{"compound": "AuRhY2", "space_group": "Fm-3m, cubic", "method": "DFT (PBE)", "net spin moment [μB/atom]": 0.00}
{"compound": "SnKCl3", "space_group": "P212121, orthorhombic", "method": "r2SCAN+rVV10", "net spin moment [μB/atom]": 0.00}
{"compound": "VHgAg3O4", "space_group": "P1, triclinic", "method": "DFT (r2SCAN)", "net spin moment [μB/atom]": 0.00}
{"compound": "Cd3PCl3", "space_group": "P-3m1", "method": "r2SCAN+rVV10", "net spin moment [μB/atom]": 0.00}
{"compound": "AuCl", "space_group": "Cmme, orthorhombic", "method": "DFT (r2SCAN)", "net spin moment [μB/atom]": 0.00}
{"compound": "Fe2BaAs2", "space_group": "I4/mmm, tetragonal", "method": "DFT (r2SCAN)", "net spin moment [μB/atom]": 0.00}
{"compound": "PtBaH4", "space_group": "C2/c, monoclinic", "method": "r2SCAN+rVV10", "net spin moment [μB/atom]": 0.00}
{"compound": "AuYS2", "space_group": "P-421m, tetragonal", "method": "DFT (r2SCAN)", "net spin moment [μB/atom]": 0.00}
{"compound": "TiNa4Se4", "space_group": "Pnma, orthorhombic", "method": "r2SCAN+rVV10", "net spin moment [μB/atom]": 0.00}
{"compound": "Ba3AsN", "space_group": "P63/m, hexagonal", "method": "r2SCAN+rVV10", "net spin moment [μB/atom]": 0.00}
{"compound": "Rh4Ru3P4", "space_group": "P-6m2, hexagonal", "method": "DFT (r2SCAN)", "remark": "the magnetic order is undecided", "net spin moment [μB/atom]": 0.00}
{"compound": "SnBaTe2", "space_group": "R-3m, rhombohedral", "method": "r2SCAN+rVV10", "net spin moment [μB/atom]": 0.00}
{"compound": "HgPd3Th3", "space_group": "R-3, rhombohedral", "method": "DFT (PBE)", "net spin moment [μB/atom]": 0.00}
{"compound": "Cu3PS4", "space_group": "Pmn21, orthorhombic", "method": "DFT (r2SCAN)", "net spin moment [μB/atom]": 0.00}
{"compound": "LiGeBr3", "space_group": "R3c, rhombohedral", "method": "DFT (r2SCAN)", "net spin moment [μB/atom]": 0.00}
{"compound": "InYYbH2", "space_group": "I4mm, tetragonal", "method": "DFT (r2SCAN)", "net spin moment [μB/atom]": 0.00}
{"compound": "Ho3Mg2N4", "space_group": "R-3m", "method": "DFT (r2SCAN)", "remark": "4f moments left out", "net spin moment [μB/atom]": 0.00}
{"compound": "VLaGe3", "space_group": "P63/mmc, hexagonal", "method": "DFT (r2SCAN)", "net spin moment [μB/atom]": 0.00}
{"compound": "Zn2Si2O9B2", "space_group": "P21, monoclinic", "method": "r2SCAN+rVV10", "net spin moment [μB/atom]": 0.00}
{"compound": "KLiSiF6", "space_group": "P-31c", "method": "r2SCAN+rVV10", "net spin moment [μB/atom]": 0.00}
{"compound": "YTh", "space_group": "P4/mmm", "method": "DFT (r2SCAN)", "net spin moment [μB/atom]": 0.00}
{"compound": "CdKI3", "space_group": "Cmcm, orthorhombic", "method": "vdW-DF3-opt2", "net spin moment [μB/atom]": 0.00}
{"compound": "CaAl2Se4", "space_group": "Cccm", "method": "DFT (r2SCAN)", "net spin moment [μB/atom]": 0.00}
{"compound": "SnICl", "space_group": "Pnma", "method": "rev-vdW-DF2", "net spin moment [μB/atom]": 0.00}
{"compound": "ordered Sr0.5Ca0.5TiO3", "space_group": "Cmcm, orthorhombic", "method": "r2SCAN+rVV10", "net spin moment [μB/atom]": 0.00}
{"compound": "Nb3TcCo2", "space_group": "Fmm2", "method": "DFT (r2SCAN)", "net spin moment [μB/atom]": 0.00}
{"compound": "Ir2Mo3Ti3", "space_group": "R32, rhombohedral", "method": "DFT-LDA", "net spin moment [μB/atom]": 0.00}
{"compound": "Pd3TlO4", "space_group": "Fm-3m, cubic", "method": "DFT (r2SCAN)", "net spin moment [μB/atom]": 0.00}
{"compound": "ReMo2Ta2Hf", "space_group": "P4/mmm, tetragonal", "method": "DFT (PBE)", "net spin moment [μB/atom]": 0.00}
{"compound": "IrMg2H3", "space_group": "Fmm2, orthorhombic", "method": "DFT (r2SCAN)", "net spin moment [μB/atom]": 0.00}
{"compound": "CaTe3", "space_group": "P4/mmm, tetragonal", "method": "DFT (PBEsol)", "net spin moment [μB/atom]": 0.00}
{"compound": "GaTlLi2S4", "space_group": "I-4, tetragonal", "method": "DFT (r2SCAN)", "net spin moment [μB/atom]": 0.00}